Computed values

compound & space group & system & functional & remark & result \\
\hline
Ru(0001) slab with an ordered (2×2) overlayer of O adatoms in threefold hcp positions (¼ monolayer) & - & surface O atom (bonded to Ru, and to Ti of the adsorbate; 0.9 Å above the adsorbate-free surface's top heavy atom) beside reacted TiI4 (split into ITi (on O and Ru) and 3 × I (on Ru)), θ = 0.99 nm⁻² & RPBE ΔSCF on r2SCAN+rVV10 geometries & its lab check passed, but had no case like this; other products may be lower & E$_B$(O 1s) (E$_F$ = 0, calibrated to one experimental line) 529.35 eV \\
wurtzite-type Al$_{0.75}$Sc$_{0.25}$N with lanthanum substituted on 4.17% of the cation sites & - & fully relaxed, single Al$_{34}$Sc$_{12}$La$_2$N$_{48}$ SQS, single domain & r2SCAN & the same calculation in r2SCAN+rVV10 missed its lab check & piezoelectric coefficient d$_{33}$ 12.6 pm/V; piezoelectric coefficient d$_{31}$ -4.9 pm/V; piezoelectric coefficient d$_{15}$ -3.8 pm/V; piezoelectric strain coefficient d33,f of a laterally clamped film, along c 7.84 pm/V \\
the gas-phase dissociative ionization e⁻ + SbCl2(NHMe) → SbCl2⁺ + NHMe + 2 e⁻ & - & - & CCSD(T)//ωB97X-D3(BJ) & not checked against measurements & 0 K thermochemical limit for the reaction 10.98 eV \\
gas-phase dissociative electron attachment e⁻ + HfF(NMe2)2 → HfF(NMe2) + NMe2⁻ & - & - & B2GP-PLYP-D3(BJ)//ωB97X-D3(BJ) & not checked against measurements & 0 K thermochemical limit for the reaction 3.41 eV \\
H$_2$O on the bare (10$\bar{1}$0) surface of wurtzite ZnO & - & intact molecule, surface coverage 0.75 nm^-2 & HSE06-D3//r2SCAN+rVV10 & - & adsorption energy, defined as E(adsorbate/surface) − E(surface) − E(free adsorbate) -1.19 eV \\
*SiBrI$_3$ → *SiI$_3$ + *Br on t-WSi$_2$(112) (tetragonal phase, Si-terminated) & - & - & harmonic transition-state theory on RPBE//rev-vdW-DF2 & the barrier may be far too high, as the path may not begin at the reactant's lowest pose; the saddle is mainly another motion than the bond's breaking; further bonds break past the saddle & log10 k$_b$ (s⁻¹ per site, unit coverages) at 300 °C 0.4; common logarithm of the reaction probability per molecule striking the surface from the gas at 300 °C -5.3 \\
ordered Hf$_{0.5}$Zr$_{0.5}$O$_2$ & P2$_1$, no. 4 & C substitutional on Hf, ordered alloy & r2SCAN & - & C–O nearest-neighbour bond length for charge -2 1.29 Å; Δr(C) from the lattice site, q = -2 1.64 Å; C–O nearest-neighbour bond length for charge -3 1.35 Å; Δr(C) from the lattice site, q = -3 1.59 Å; C–O nearest-neighbour bond length for charge -4 1.37 Å; Δr(C) from the lattice site, q = -4 1.63 Å \\
amorphous In-Ga-Zn-O (In:Ga:Zn = 10:1:1) & - & In atom (bonded to 5 O; 3.88 Å from the defect) at an O vacancy holding two H (charge +2; as one H on metal and a hydroxyl; the missing O was bonded to 3 In; nearest metals In at 1.8 Å, In at 2.3 Å, In at 2.3 Å, In at 3.2 Å and In at 3.6 Å) & r2SCAN & not checked against measurements; a learned potential made the glass; without the cell's charged background, about 0.2 eV higher per unit of positive charge; with the core hole its sign may differ & initial-state chemical shift of the In 1s binding energy from its mean in the defect-free film -0.06 eV; initial-state chemical shift of the In 1s XPS binding energy from the same atom's defect-free value 0.17 eV \\
gas-phase dissociative ionization e⁻ + FeMe2 → FeMe⁺ + CH3 + 2 e⁻ & - & - & PBE0-D3(BJ)//ωB97X-D3(BJ) & not checked against measurements & 0 K thermochemical limit for the reaction 9.57 eV \\
4H-silicon carbide & P6$_3$mc, no. 186 & C self-interstitial next to H at an interstitial site, 4H polytype, charge +1, Cs symmetry, local vibrational mode: the highest of 6, mainly a stretch of C-H & r2SCAN & - & harmonic frequency shift on replacing the defect's hydrogen with deuterium -790.8 cm-1; harmonic isotopic frequency ratio ω_H/ω$_D$ (D substituted for the H atom of the defect) 1.366; ¹²C→¹³C isotope shift of the harmonic frequency for the defect's C atom -7.7 cm-1 \\
(La, Nb) co-doped monoclinic HfO$_2$ (P21/c) with 6.25% La and 6.25% Nb on the cation sites & - & in-plane lattice fixed to the polar phase's (001) plane at 0% biaxial strain, most stable orientation of this phase, one Hf$_{28}$La$_2$Nb$_2$O$_{64}$ special quasirandom structure & r2SCAN+rVV10 & - & volume/cation 34.63 Å3; average in-plane normal stress, (σ$_1$ + σ$_2$)/2, tension positive -0.8 GPa \\
oxidative addition reaction RhCl(CO) + HCl → RhHCl$_2$(CO) in the gas phase & - & - & CCSD(T)//ωB97X-D3(BJ) & the same calculation in ωB97M-V missed its lab check on activation energies; its basis overbinds saddles with such heavy atoms, so the barrier is probably too low & transition-state enthalpy relative to the separated reactants at 298 K for the triplet pathway 36.0 kJ mol⁻¹ \\
amorphous In-Ga-Zn-O (In:Ga:Zn = 2:2:1) & - & O atom (bonded to 1 In, 1 Ga and 1 Zn at 1.82 to 2.16 Å), defect-free quenched configuration #1 & LAK on r2SCAN geometries & such values missed their lab check; a learned potential made the glass & NQCC C_Q for ¹⁷O 3.96 MHz \\
HfCl$_4$ on the hydroxylated (001) facet of monoclinic-phase ZrO$_2$ bearing 7.5 bridging OH nm⁻² & - & intact molecule, surface coverage 0.93 nm^-2 & r2SCAN+rVV10 & - & shortest bond from adsorbate Cl to surface Zr 2.75 Å; shortest bond from adsorbate Hf to surface O 2.05 Å; min. d(H···Cl), H-bond with surface O-H as the donor 2.37 Å; largest Hf-Cl bond length change upon adsorption 0.209 Å \\
1,3-CHD_ads → cyclo[CH$_2$CHCHCHCHCH]_ads + H_ads on the (211) facet of Ir & - & chd: 1,3-cyclohexadiene & RPBE//rev-vdW-DF2 & - & activation barrier relative to the adsorbed reactant 0.72 eV; apparent activation energy relative to the gas-phase reactant -1.32 eV \\
amorphous In-Ga-Zn oxide (In:Ga:Zn = 2:1:2) & - & O atom (bonded to 1 In and 3 Zn at 1.91 to 2.11 Å), defect-free, quenched sample 3 & LAK on r2SCAN geometries & such values missed their lab check; a learned potential made the glass & NQCC C_Q for ¹⁷O -1.17 MHz \\
one Mn atom on defect-free freestanding single-layer 1H-WS$_2$ & - & adsorbed state, relaxed & r2SCAN+rVV10 & - & QTAIM charge of Mn 0.74 e; Hirshfeld moment on Mn 5.33 Bohr magnetons; net spin moment 5 Bohr magnetons; d$_{min}$(Mn–S) 2.52 Å; d$_{min}$(Mn–W) 3.22 Å \\
SiO$_2$(101) (α-cristobalite) with a surface hydroxyl density of 4.9 nm⁻² in the form of single silanols & - & etch step (*O)2SiF2 + HCl(g) + H2O(g) → (*O)SiClF2 + *OH + H2O(g) (HCl breaking the Si-O back bond, with H2O as the proton's relay; once the site has reacted with 1 HF), simulation cell with a 1.63 nm² cross-section parallel to the surface & r2SCAN+rVV10 & not checked against measurements; a better way to the gas may need less & energy change on desorption of the gaseous product 0.65 eV \\
hafnon (hafnium silicate) & - & P substitutional on Si, spin state with total moment 1 μB for defect charge -4 and 0 μB for defect charge -5 & DD-r2SCAN & it has rearranged away from the named sites; one charge is never the lowest (negative U); an unsure charge correction; one vibration describes it poorly; such values missed their lab check & mean number of phonons emitted (Huang–Rhys factor) on relaxing in charge state -4 from the charge -5 geometry 34; effective phonon frequency ħΩ for charge state -4 in the -4/-5 configuration coordinate diagram 55 meV; mean number of phonons emitted (Huang–Rhys factor) on relaxing in charge state -5 from the charge -4 geometry 59; effective phonon frequency ħΩ for charge state -5 in the -4/-5 configuration coordinate diagram 30 meV; 0 K emission peak width (FWHM) for capture of a VBM hole by the -5 charge state 0.50 eV \\
CH$_3$NC(ads) → CH$_2$NC(ads) + H(ads) on CoAl(110) with mixed Al/Co termination & - & - & harmonic transition-state theory on optB88-vdW//rev-vdW-DF2 & the same calculation in rev-vdW-DF2 missed its lab check on barriers & log10 of the forward rate coefficient in s⁻¹ at 200 °C 1.0; log10 of the forward rate coefficient in s⁻¹ at 300 °C 2.9; log10 of the forward rate coefficient in s⁻¹ at 400 °C 4.2; log10 k$_b$ (s⁻¹ per site, unit coverages) at 300 °C 3.1 \\
gaseous Se(SiMe3)F & - & name: fluoro(trimethylsilyl)selenium & ωB97M-V//ωB97X-D3(BJ) & - & Se 4p AO contribution to the ionized MO (vertical ionization) 84 %; F 2p AO contribution to the ionized MO (vertical ionization) 8 %; C 2p AO contribution to the ionized MO (vertical ionization) 5 %; RMS radius of the orbital vacated by vertical ionization 1.6 Å \\
TaSi$_2$ thermal ALD with alternating TaCl$_5$ and SiH$_3$N(CH$_3$)$_2$ pulses, TaCl$_5$ first, on Si-terminated TaSi$_2$(10$\bar{1}$2) & - & doses: 10 Pa for 2 s then 100 Pa for 10 s, with 5 s purges & a mean-field microkinetic model on RPBE//rev-vdW-DF2 (worse than guessing on published processes) & this model missed its lab check; some by-products' volatility is assumed; saturation is unsure, as dense layers rebuild the surface; no growth of TaSi2; that may be false, as this functional puts deposition too far uphill & net number of Si atoms deposited per unit area per cycle at 400 °C 0.015 atoms/nm²; net number of Ta atoms deposited per unit area per cycle at 400 °C 0.0076 atoms/nm² \\
CH$_3$F(ads) → CH$_3$(ads) + F(ads) on CoSi(100) with mixed Co/Si termination & - & - & rev-vdW-DF2 & this method missed its lab check & activation barrier relative to the adsorbed reactant 0.89 eV; apparent activation energy relative to the gas-phase reactant 0.54 eV \\
one H sitting in an O vacancy of amorphous In-Zn oxide having In:Zn = 1:1 & - & charge -1, with H bonded to Zn at 1.60 Å, In at 2.02 Å, Zn at 2.09 Å, and 2.44 Å from the nearest O & r2SCAN & a learned potential made the glass; this method's wavenumbers just missed their lab check & highest H vibrational frequency in the harmonic approximation 1724 cm-1; Bader atomic charge of H -0.47 e \\